* ScTiGe in Pnma, No. 62: PBEsol theoretical electronic band gap 0.00 eV
* CsB2O3F in P3, No. 143: HSE06 atomic volume 14.4 Å3/atom
* TaRhSn in F-43m, No. 216, start: r²SCAN: G0W0 from r2SCAN smallest direct quasiparticle gap from G0W0 on top of r2SCAN 1.88 eV, smallest vertical gap minus band gap by single-shot GW on r2SCAN orbitals 0.47 eV
* CsLuBiF7 in Cmcm, No. 63: HSE06 theoretical electronic band gap 6.73 eV
* TiFeAs in P4/nmm: PBEsol (remark: the magnetic order is undecided) net spin moment 0.18 μ_B/atom
* Mn4H9 in R-3m: r2SCAN atomic volume 6.2 Å3/atom
* Pt3P4S4 in R3, No. 146: HSE06 atomic volume 16.8 Å3/atom
* La3Bi5O8Te4 in Cm, No. 8: HSE06 theoretical electronic band gap 1.66 eV
* AgI2(AsF6) in P2/m, No. 10: PBEsol ρ_calc 4.32 g/cc, DOS at E_F 0.21 per eV per atom
* Nb2FePdSn2 in I-42d: PBE ρ_calc 8.49 g/cc, cohesive energy (E_coh) 5.08 eV per atom
* Na2BaVTe4 in P-421c, No. 114: r2SCAN max. atomic moment 1.30 μ_B, saturation magnetisation μ_0M_s 0.04 T, abs(P(E_F)) 100 %, ferromagnetic stabilization energy relative to the lowest competing magnetic order 5 meV per magnetic atom
* CsCoO2 in Pna21, No. 33, element: Co: PBEsol+U+V (U and V by linear response) DFT+U+V bandgap E_g (PBEsol functional) 3.12 eV
* PtGeS in Pca21, No. 29: r2SCAN heat of formation -0.68 eV per atom
* Ga3Al2As3Te3 in P31m, No. 157: r2SCAN net spin moment 0.00 μ_B/atom
* KAuO in Cmcm, No. 63: r2SCAN+rVV10 theoretical electronic band gap 2.18 eV
* Ra3Cd2O3S2 in R3m, No. 160: r2SCAN heat of formation -1.93 eV per atom
* Mg5Tl in Cm, No. 8, non-spin-polarized: r2SCAN ρ_calc 3.87 g/cc, cohesive energy (E_coh) 1.77 eV per atom, DOS at E_F 0.37 per eV per atom
* Tl3HgNbO5 in Cm, No. 8: HSE06 theoretical electronic band gap 1.34 eV
* BiB2AsO6 in P21, No. 4: HSE06 net spin moment 0.00 μ_B/atom
* KFeS2 in C2: r2SCAN ρ_calc 2.66 g/cc, cohesive energy (E_coh) 3.77 eV per atom; vs experiment: KFeS2 (C2/c): density 2.56 g/cm³
* U3Sb2N2 in I4/mmm, No. 139: PBE ρ_calc 11.26 g/cc, E_compound − E_competing phases 21 meV atom⁻¹, cohesive energy (E_coh) 5.86 eV per atom, DOS at E_F 1.38 per eV per atom
* K6Po2Te in I4/mmm: r2SCAN+rVV10 atomic volume 46.5 Å3/atom
* Ti2FeRhSb2 in R3m, No. 160: r2SCAN ρ_calc 7.48 g/cc, E_compound − E_competing phases 21 meV atom⁻¹, cohesive energy (E_coh) 4.73 eV per atom, DOS at E_F 0.34 per eV per atom
* gamma′-TaCo3: r2SCAN net spin moment 0.46 μ_B/atom
* BeMnF4 in I41/a: r2SCAN+U atomic volume 9.8 Å3/atom
* BiAl2AsO6 in P-3, No. 147: r2SCAN+rVV10 ρ_calc 5.43 g/cc, cohesive energy (E_coh) 5.34 eV per atom
* ReGa4 in Im-3m, No. 229: r2SCAN atomic volume 19.0 Å3/atom
* Zn4FeScO7 in P3m1, No. 156: r2SCAN+U ρ_calc 5.20 g/cc, E_compound − E_competing phases 20 meV atom⁻¹
* CdFe2S4 in Pban, No. 50: r2SCAN heat of formation -0.53 eV per atom
* Lu6Ni2Pd in Immm, No. 71: r2SCAN heat of formation -0.42 eV per atom
* AgMnRuBr6 in P312, No. 149: r2SCAN+U+rVV10 atomic volume 26.7 Å3/atom
* Sc2BrCl2 in C2/m, No. 12: HSEsol atomic volume 23.9 Å3/atom